Computed values

Compound	System	Theory	Remark	Result
Ga2O3 with an amorphous structure	Ga atom (neighbours O at 1.84, 1.89, 1.94, 2.00 and 2.05 Å; nearest metal Ga at 3.04 Å; 2.52 Å from the defect) at interstitial H (charge +1; as a hydroxyl; nearest metals Ga at 2.4 Å, Ga at 2.5 Å, Ga at 3.0 Å, Ga at 3.1 Å and Ga at 3.2 Å)	LAK ΔSCF on r2SCAN geometries	not checked against measurements; a learned potential made the glass; without the cell's charged background, about 0.2 eV higher per unit of positive charge	Ga 2p chemical shift in binding energy, referenced to the average of all Ga sites in the defect-free film 0.41 eV
Ni(111) with an adatom	reaction Ni(tfac)* → Ni(tfac)(g) (tfac = trifluoroacetylacetonate) at the added Ni atom (originally bonded to 3 Ni), in-plane supercell area: 1.30 nm2	rev-vdW-DF2//r2SCAN+rVV10	not checked against measurements	desorption energy of the etching product 2.70 eV